## Sn4CGe3 (P3m1), +5.4% shear strain between [0001] and [1-100]
HISS results
density of states within about 0.2 eV of the Fermi level: 0.076 states/eV per atom
energy relative to the unstrained cell: 8.310 meV/atom
shear stress: 1.992 GPa

## Ba2Au4GaGe3 (P-4m2)
MS-B86bl results
density of states within about 0.2 eV of the Fermi level: 0.458 states/eV per atom

## tetragonal vanadium indium nitride V₇InN₂ (P4/mmm)
DFT (PBEsol) results
remark: doubtful
density of states within about 0.2 eV of the Fermi level: 1.131 states/eV per atom

## KLaAs (Imm2), at 6 GPa
DFT (PBEsol) results
density of states within about 0.2 eV of the Fermi level: 0.581 states/eV per atom